Calculated properties

| Compound | Space group | Case | Method | Result | expt. |
|---|---|---|---|---|---|
| MnF3 | Pm-3m, no. 221 | - | r2SCAN meta-GGA | D_calc 3.32 g/cm3; energy above the convex hull of competing phases -99 meV atom⁻¹; atomization energy per atom 4.31 eV/atom | MnF3 (C2/c): cohesive energy 4.12 eV per atom (heats of formation); MnF3 (triclinic, distorted rhombohedral, P-1): density 3.66 g/cm³ (powder, X-ray diffraction) |
| BaTlPb | P3m1, no. 156 | - | r2SCAN meta-GGA | net magnetization 0.00 μB/atom | - |
| BaCdSn2Se6 | P1, no. 1 | - | HSE06 hybrid DFT | calculated Eg 2.03 eV | - |
| VCoP2 | P-3m1, no. 164 | no spin | r2SCAN meta-GGA | shear modulus G 103 GPa; tensile modulus 263 GPa | - |
| LaIrSb | Pnma | - | r2SCAN meta-GGA | atomic volume 23.4 A^3/atom | - |
| Mo3S2Cl6 | Cm, no. 8 | - | GGA-PBEsol | calculated Eg 0.27 eV | - |
| CsBiSe2 | R-3m, no. 166 | - | GGA-PBE | net magnetization 0.00 μB/atom | - |
| InCr(BO3)2 | R-3, no. 148 | - | r2SCAN+U | formation energy from the elements -2.46 eV/atom | - |
| B2SeS2 | Cm, no. 8 | - | r2SCAN+rVV10 | net magnetization 0.00 μB/atom | - |
| MgCrVO4 | P4122, no. 91 | - | r2SCAN+U | net magnetization 0.14 μB/atom | - |
| BaTeO3 | P21/m, no. 11 | - | r2SCAN+D3 | formation energy from the elements -2.16 eV/atom | - |
| Pb2S5O6(SO4) | P1 | - | GGA-PBE | D_calc 3.67 g/cm3; energy above the convex hull of competing phases 41 meV atom⁻¹; atomization energy per atom 4.17 eV/atom | - |